Computed values

r2SCAN meta-GGA run on TlCuSe4 in Pna21 finished: high-frequency dielectric constant ε_∞ (r2SCAN) = 11.29